Calculated properties

ScHf3Zn8 (P3m1, #156); r2SCAN; heat of formation: -0.29 eV/atom
La2Ag3Sn6 (Cmcm); r2SCAN; heat of formation: -0.43 eV/atom
Sr3Th2PuAs6 (C2/m, #12); r2SCAN+rVV10; heat of formation: -1.51 eV/atom
Ta2Mn3Ir (R-3m, #166); r2SCAN; heat of formation: -0.30 eV/atom
LaNiGeN (P4/nmm); r2SCAN; heat of formation: -0.97 eV/atom
MnV3O8 (Cm); r2SCAN+U; heat of formation: -2.32 eV/atom
Ca5V3O12 (Pnma, #62); r2SCAN+U; heat of formation: -3.03 eV/atom
V8Al (I4/mmm, #139); r2SCAN; heat of formation: -0.08 eV/atom
PbTcO4F (C2/m, #12); r2SCAN+rVV10; heat of formation: -1.71 eV/atom
Zr2Pt2AlBi (I-42d, #122); r2SCAN; heat of formation: -1.03 eV/atom
Y3Se2S2 (C2/m, #12); r2SCAN+rVV10; heat of formation: -2.29 eV/atom
Ba2Zn3In4Ge (P-4m2, #115); r2SCAN; heat of formation: -0.41 eV/atom
LaYFe2Si2 (P4mm, #99); r2SCAN; heat of formation: -0.49 eV/atom
Ge2ON2 (Cmc21); r2SCAN; heat of formation: -0.63 eV/atom
Pd5Cd (Cmmm); r2SCAN; heat of formation: -0.20 eV/atom
Fr2PdO2 (Immm, #71); r2SCAN; heat of formation: -0.91 eV/atom
Rh7Te (Fm-3m, #225); r2SCAN; heat of formation: -0.01 eV/atom
FeSc2PuO8 (Cmmm); r2SCAN+U; heat of formation: -2.77 eV/atom
VW4Cr3 (P4/mmm, #123); r2SCAN; heat of formation: 0.08 eV/atom
ScRh6SiP3 (P-6, #174); r2SCAN; heat of formation: -0.99 eV/atom
NaAc2InS5 (Cmc21, #36); r2SCAN; heat of formation: -1.89 eV/atom
AcNF (C2/m, #12); r2SCAN; heat of formation: -2.63 eV/atom
Tl2CeNdS4 (P2/m, #10); r2SCAN+rVV10; heat of formation: -1.68 eV/atom
Sr2RuTaO6 (C2/m, #12); r2SCAN; heat of formation: -2.75 eV/atom
Y6Cu5Ag (Cmmm, #65); r2SCAN; heat of formation: -0.23 eV/atom
Mg3GaN (Pm-3m); r2SCAN; heat of formation: -0.45 eV/atom
Sr3Cu3Ga (C2/m, #12); r2SCAN; heat of formation: -0.14 eV/atom
IrPd2Zn3Ga3 (P-62m, #189); r2SCAN; heat of formation: -0.39 eV/atom
YHf2Ni9 (R-3m, #166); r2SCAN; heat of formation: -0.41 eV/atom
CaPd2AsP (I4mm); r2SCAN; heat of formation: -0.85 eV/atom
K2YbNb6Cl18 (R-3, #148); r2SCAN; heat of formation: -1.81 eV/atom
La6PtAg (I4/mmm, #139); r2SCAN; heat of formation: -0.36 eV/atom